First-principles data

Q: What does rev-vdW-DF2 give for Al(iPr-amd)I2 adsorbed on Al-terminated Ni2Al3(10-11) (iPr-amd: N,N'-diisopropylacetamidinate) (remark: this method missed its lab check on binding energies; some starts fell apart, so it may be short-lived)?
A: The harmonic free energy of adsorption at 10 Pa (200 °C) is -0.55 eV, the harmonic free energy of adsorption at 10 Pa (300 °C) is -0.21 eV and the harmonic free energy of adsorption at 10 Pa (400 °C) is 0.13 eV.